compound & space group & case & theory & remark & result & measured \\
\hline
Zn$_{3}$Sn$_{3}$Sb$_{4}$P$_{2}$ & Cm, no. 8 & - & r²SCAN+SOC & - & density of states within about 0.4 eV of the Fermi level 0.101 states/eV per atom & - \\
FeIr$_{3}$ & P4/mmm, no. 123 & biaxially strained by +2.25% in the (001) plane, cell otherwise fixed & BEEF-vdW & - & density of states within about 0.4 eV of the Fermi level 1.153 states/eV per atom; largest spin moment on one atom 2.867 μB; energy relative to the unstrained cell 25.03 meV/atom; mean in-plane stress, positive in tension 12.03 GPa & - \\
CdZrZn & P4/nmm, no. 129 & - & PBEsol & - & density of states within about 0.4 eV of the Fermi level 0.514 states/eV per atom; highest zone-centre vibration of the computed cell 206.8 cm⁻¹ & - \\
IrPtRu₂Ni₄Si₄ & I4mm, No. 107 & - & HSE06 & doubtful: the cells may be in different spin or electronic states, so their differences needn't come from the stated change & density of states within about 0.4 eV of the Fermi level 0.216 states/eV per atom; highest zone-centre vibration of the computed cell 442.2 cm⁻¹ & - \\
Pd$_{3}$AgAuSn & Pm, no. 6 & - & LDA & - & density of states within about 0.4 eV of the Fermi level 0.302 states/eV per atom & - \\
CaAl$_{2}$Ge$_{2}$ & C2/m, no. 12 & - & PBEsol & - & density of states within about 0.4 eV of the Fermi level 0.132 states/eV per atom & - \\
L10 CoFe & P4/mmm, no. 123 & - & PBEsol+SOC & - & density of states within about 0.4 eV of the Fermi level 1.646 states/eV per atom; largest spin moment on one atom 2.310 μB; largest orbital moment on one atom, in size 0.087 μB & CoFe (ordered CsCl type, Pm-3m): ordered moment = 3.05 μB (for Fe, approximate) \\
YScSn$_{2}$ & Pm, no. 6 & - & vdW-DF-cx & - & density of states within about 0.4 eV of the Fermi level 0.593 states/eV per atom & - \\
Pd2PtTeS4Se & P1 & - & r²SCAN+rVV10 & - & density of states within about 0.4 eV of the Fermi level 0.328 states/eV per atom & - \\
Ba$_{3}$Hg$_{2}$Cd$_{2}$As$_{4}$ & P$\bar{3}$m1, no. 164 & - & WC & - & density of states within about 0.4 eV of the Fermi level 0.324 states/eV per atom & - \\
diniobium carbide & P$\bar{3}$m1, no. 164 & - & PBEsol & - & density of states within about 0.4 eV of the Fermi level 0.518 states/eV per atom & - \\
V$_{2}$CAsP & P2/m, no. 10 & - & LDA (VWN) & - & density of states within about 0.4 eV of the Fermi level 0.516 states/eV per atom & - \\
La$_{4}$Au$_{2}$Zn$_{3}$Ag$_{3}$ & Fmm2, no. 42 & - & HSE03 & - & density of states within about 0.4 eV of the Fermi level 0.642 states/eV per atom & - \\
Fe$_{3}$Ni$_{3}$Ga$_{2}$ & Fmmm, no. 69 & - & r2SCAN & - & density of states within about 0.4 eV of the Fermi level 0.749 states/eV per atom; spin polarisation near the Fermi level -55.42 %; highest zone-centre vibration of the computed cell 298.3 cm⁻¹; largest spin moment on one atom 2.943 μB & - \\
MnP-type NiSi & Pnma & - & HSE06 & - & density of states within about 0.4 eV of the Fermi level 0.193 states/eV per atom & - \\
Co$_{3}$Pd & Immm, no. 71 & - & GAM & - & density of states within about 0.4 eV of the Fermi level 1.164 states/eV per atom; spin polarisation near the Fermi level -77.63 %; largest spin moment on one atom 1.990 μB & - \\
HfZr$_{2}$Ir$_{6}$Pt$_{3}$ & C2/m, no. 12 & - & rev-vdW-DF2 & - & density of states within about 0.4 eV of the Fermi level 0.538 states/eV per atom & - \\
Mg$_{5}$NbO$_{6}$ & C2/m, no. 12 & - & r²SCAN+D3(BJ)-ATM & doubtful: a missing or small moment may come from starting with too little spin, or none & density of states within about 0.4 eV of the Fermi level 0.568 states/eV per atom & - \\
CoNi2Fe3 & C2/m & - & PBEsol & - & density of states within about 0.4 eV of the Fermi level 1.161 states/eV per atom; spin polarisation near the Fermi level -13.91 %; shear modulus (Hill average) 86.05 GPa; Young's modulus (Hill average) 224.6 GPa; highest zone-centre vibration of the computed cell 309.6 cm⁻¹; largest spin moment on one atom 2.545 μB & - \\
ZrNbPd$_{2}$Ga$_{2}$ & Pm, no. 6 & - & r²SCAN+D3(BJ) & - & density of states within about 0.4 eV of the Fermi level 0.504 states/eV per atom; energy of mixing from NbPdGa and ZrPdGa in the I4mm structure 5.148 meV/atom & - \\
PtNiRu$_{2}$ & P4/mmm, no. 123 & - & vdW-DF-cx & - & density of states within about 0.4 eV of the Fermi level 1.535 states/eV per atom & - \\
TaVGa$_{2}$ & Pm, no. 6 & - & HSE06 & - & density of states within about 0.4 eV of the Fermi level 0.243 states/eV per atom & - \\
La3Zn3SiGe2 & R32 & - & r²SCAN+SOC & - & density of states within about 0.4 eV of the Fermi level 0.582 states/eV per atom; energy of mixing from LaZnSi and LaZnGe in the P-6m2 structure -0.811 meV/atom & - \\
Ti$_{3}$ZnAlIn & I4/mmm, no. 139 & - & r2SCAN & - & density of states within about 0.4 eV of the Fermi level 0.845 states/eV per atom; highest zone-centre vibration of the computed cell 293.7 cm⁻¹; energy of mixing from Ti3ZnAl2 and Ti3ZnIn2 in the P4/mmm structure 13.04 meV/atom & - \\